First-principles data

Rh2BaGe2 (I4/mmm) by HSE06+SOC -> undoped thermopower at room temperature with ∇T along a -2 μV K⁻¹, undoped thermopower at 600 K with ∇T along a -5 μV K⁻¹, undoped thermopower at 900 K with ∇T along a -9 μV K⁻¹, thermopower S (undoped, c direction, 300 K) 4 μV K⁻¹, thermopower S (undoped, c direction, 600 K) 8 μV K⁻¹, thermopower S (undoped, c direction, 900 K) 10 μV K⁻¹